Calculated properties

Compound; Symmetry; System; Method; Remark; Surface energy [J/m2]
orthorhombic CaPtPdGa5; #44; (100) slab, 9.8-Å-thick slab; SevenNet-l3i5 (machine-learned potential); -; 0.69
orthorhombic Cs3AgF4; #71; (100) slab, 4.0-Å-thick slab; HISS; doubtful: it includes the strain energy of another functional's geometry; 0.12
L12 Pd3Sn; -; (311) slab, 7.2-Å-thick slab; rev-vdW-DF2; doubtful: it includes the strain energy of another functional's geometry; 1.68
orthorhombic RbCu2I3; #62; (001) slab, 16.6-Å-thick slab; PBEsol; -; 0.16
Ru2Co3; Immm; (110) surface, 8.4 Å film; PBEsol; -; 2.54
trigonal cesium hexafluoroplatinate(IV) (Cs2PtF6); #164; (11-20) slab, 6.2-Å-thick slab; TM; doubtful: it includes the strain energy of another functional's geometry; 0.33
rhombohedral CaPtAl2; #160; (11-20) slab, 6.5-Å-thick slab; r2SCAN; -; 1.23
monoclinic Sr4Cu2Al3; #12; (010) slab, 4.0-Å-thick slab; optPBE-vdW; doubtful: it includes the strain energy of another functional's geometry; 0.71